Calculated properties

## rock salt-type GaN:Zn,W (12.5% Zn, 4.17% W, relative to all cations), stress-free, one quasi-random Ga40Zn6W2N48 cell
LDA results
remark: the same calculation in r2SCAN+rVV10 missed its lab check
relative energy with respect to the wurtzite phase: 723.1 meV per formula unit

## zinc blende Al₀.₇₅Sc₀.₂₅N co-doped with 2.08% Mg and 2.08% Zr on the cation sites, stress-free, one quasi-random Al34Sc12ZrMgN48 cell
LDA results
remark: not checked against measurements
relative energy with respect to the wurtzite phase: 107.4 meV per formula unit

## ZnO in the NaCl (B1) structure with 2.08% zirconium on the metal sites and compensating metal vacancies on 2.08% of them, stress-free, one quasi-random Zn46ZrO48 cell
GGA-PBEsol results
remark: the same calculation in r2SCAN+rVV10 missed its lab check
relative energy with respect to the wurtzite phase: 181.6 meV per formula unit

## layered hexagonal Zn₀.₆₇Mg₀.₃₃O doped with 4.17 cat% Be, held flat, stress-free, one quasi-random Zn30Mg16Be2O48 cell
HSE06 on r2SCAN+rVV10 geometries results
remark: not checked against measurements
relative energy with respect to the wurtzite phase: 80.1 meV per formula unit